r2SCAN+rVV10 predicts that Rb2PbSn2S4 (space group C2/m) has a computed minimum direct band gap with spin-orbit coupling of 1.02 eV.
r2SCAN gives TiFe6Sn6 (space group P6/mmm) a shortest Fe–Fe bond length of 2.66 Å, a Fe–Sn nearest-neighbor distance of 2.69 Å and a Ti–Sn nearest-neighbor distance of 2.85 Å.